DFT results

AuSn<sub>2</sub>P in No. 166 by HSE06 hybrid DFT → calculated electronic band gap 0.00 eV
NpPd<sub>2</sub>Ge<sub>2</sub> in No. 139 by r2SCAN meta-GGA → crystallographic density D<sub>x</sub> 10.6 g/cm^3
LuScO<sub>3</sub> in No. 194 by r2SCAN meta-GGA → elastic constant C<sub>11</sub> 281 GPa, elastic constant C<sub>12</sub> 148 GPa, elastic constant C<sub>13</sub> 113 GPa, elastic constant C<sub>33</sub> 244 GPa, elastic constant C<sub>44</sub> 88.0 GPa
KCu2TaSe4 in Ama2 by r²SCAN+rVV10 → closest Ta–Se contact distance 2.40 Å, closest Cu–Se contact distance 2.42 Å, closest K–Se contact distance 3.40 Å
Ba<sub>2</sub>SrBi<sub>2</sub> in No. 127 by r²SCAN+rVV10 → total solar absorptance of an opaque surface 65 %, luminous transmittance of a 10 nm thick film 38 %, hyperbolic bandwidth 0.00 eV, average imaginary part of the interband relative permittivity (800–2500 nm) 5.9
C<sub>9</sub>H<sub>6</sub>N<sub>2</sub>O<sub>3</sub> in No. 14 by HSE06 hybrid DFT → calculated smallest valence-to-conduction band separation at the same k-point 3.05 eV, calculated band gap with SOC 3.02 eV
Sr<sub>2</sub>Ru<sub>7</sub>O<sub>18</sub> in No. 2 by HSE06 hybrid DFT → conduction-band effective mass 4.50 mₑ
LiHoO<sub>2</sub> in No. 14 by r2SCAN meta-GGA → splitting of the top two valence bands 0.00 eV